We ran r2SCAN+rVV10, for the best-conducting or the mean polarisation on Rb2C6H [R-3m] and found that its energy of the lowest-lying plasmon mode for the most conducting or the mean polarization is 2.47 eV.
When tetragonal LiLaSi [P4/nmm] is calculated with rev-vdW-DF2, the crystallographic density Dx is 4.32 g/cm^3, the signed distance to the hull of all other phases (positive above) is 14 meV/atom and the Fermi-level density of states is 0.35 per eV per atom.
We ran r²SCAN on tetragonal MgIrH₂ [P4/mmm] and found that its net magnetic moment μ is 0.0 Bohr magnetons per atom.
As measured, GeO2 (rutile, P42/mnm) has a highest zone-centre phonon of 870 cm⁻¹ (B2g Raman). We ran r²SCAN on pyrite-type germanium dioxide (remark: without LO-TO splitting) and found that its ω_max(Γ) is 715 cm^-1.